Within r2SCAN meta-GGA, In2PSb (P-4m2) is found to have a density of electronic states g(E) within roughly 0.2 eV on either side of the Fermi level of 0.369 states/eV per atom and a Fermi velocity averaged over the Fermi surface of 10.18 10⁵ m/s.